Calculated properties

| compound | case | theory | remark | result |
|---|---|---|---|---|
| bare GaAs(110) | Si atom (in Cl2HSi; bonded to H and 2 Cl, and to As of the surface) of reacted SiHCl3 (split into Cl2HSi (on As) and Cl (on Ga)), coverage 0.74 per nm² | r2SCAN+rVV10 | other products may be lower | bond length Si-H 1.48 Å; shortest bond length Si-Cl 2.03 Å; longest bond length Si-Cl 2.07 Å; bond length Si-As (to the surface) 2.32 Å; height above the adsorbate-free surface's top heavy atom 1.3 Å |
| W(110) (clean surface) | Si atom (in SiH; bonded to H, and to 3 W of the surface) of the adsorbed product of the step SiH3(NiPr2) → SiH3* + NiPr2*, coverage 0.88 per nm² | r2SCAN+rVV10 | the product may have lower forms | bond length Si-H 1.48 Å; shortest bond length Si-W (to the surface) 2.49 Å; longest bond length Si-W (to the surface) 2.63 Å; height above the adsorbate-free surface's top heavy atom 1.9 Å |